DFT results

Q: What does r²SCAN give for CuMo$_{2}$O$_{8}$Rb (P-3)?
A: The formation energy per atom is -1.81 eV/atom.

Task: estimate the r²SCAN result for CsSc22C17 (P-1).
Answer: formation energy per atom -0.51 eV/atom

Q: What does r²SCAN give for B$_{3}$BaLiO$_{6}$ (C222$_{1}$)?
A: The formation energy per atom is -2.68 eV/atom.

Q: What does r2SCAN+U give for AlCuMn$_{2}$O$_{6}$ (Ibca)?
A: The formation energy per atom is -2.03 eV/atom.

Task: estimate the r2SCAN+rVV10 result for Br$_{6}$Rb$_{3}$Sn (R-3).
Answer: formation energy per atom -1.52 eV/atom

Q: What does r2SCAN+rVV10 give for PbTiSnO6 (P-1)?
A: The formation energy per atom is -2.10 eV/atom.

Task: estimate the r²SCAN result for ScCu2Ga (P4/mmm).
Answer: formation energy per atom -0.19 eV/atom

Q: What does r2SCAN+rVV10 give for AsBeK (P4/nmm)?
A: The formation energy per atom is -0.48 eV/atom.

Task: estimate the HSE06 result for As$_{2}$O$_{8}$Sr$_{5}$ (Pmn2$_{1}$).
Answer: formation energy per atom -2.39 eV/atom

Q: What does GGA-PBEsol give for RuV$_{2}$W (Fm-3m)?
A: The formation energy per atom is -0.20 eV/atom.

Task: estimate the r²SCAN result for AcGe2 (P4332).
Answer: formation energy per atom -0.47 eV/atom

Q: What does r²SCAN give for Rh$_{2}$TeZn (Fm-3m)?
A: The formation energy per atom is -0.13 eV/atom.

Q: What does r2SCAN+D4 give for Y2C electride (R-3m)?
A: The formation energy per atom is -0.42 eV/atom.

Q: What does r²SCAN give for ordered MgSe$_{0.5}$S$_{0.5}$ (Pmc2$_{1}$)?
A: The formation energy per atom is -1.56 eV/atom.

Task: estimate the GGA-PBEsol result for Li$_{2}$N$_{8}$Sc$_{2}$Zr$_{5}$ (P3m1).
Answer: formation energy per atom -1.76 eV/atom

Q: What does r2SCAN+rVV10 give for Ba2CuSi3 (P6/mmm)?
A: The formation energy per atom is -0.51 eV/atom.